We ran HSE03 on CrMoS₂Se₂ (space group P3m1, no. 156) (-1.2% (0001) biaxial strain) and found that its calculated E_g (direct) is 0.972 eV.
We ran RPBE on Ni₃Co₃Fe₂ (space group R-3m, no. 166) and found that its density of states within about 0.2 eV of the Fermi energy is 1.356 states/eV per atom, its spin polarisation in the vicinity of the Fermi level is -77.04 % and its highest spin moment of any atom is 2.658 μ_B.
We ran PBEsol on half-Heusler titanium cobalt antimonide (space group F-43m, no. 216) (+1.2% strain applied along the [110] axis) and found that its volume per atom is 16.5 Å3/atom.
We ran HSE06@PBE on HfGeSi₄N₈ (space group Pm, no. 6) (biaxially strained by +2.4% in the (001) plane, cell otherwise fixed) and found that its calculated E_g (direct) is 4.220 eV.